Calculated properties

Crystal, Case, Functional, Remark, "Lowest segregation energy, referenced to a substitutional site in bulk Al₂O₃ (negative values favour segregation) [eV]"
Y substituting for Al at the (10-14) twin boundary in corundum Al2O3, "q = 0, 1 solute atom per 0.67 nm²", DFT-HSE06, not checked against measurements, -2.12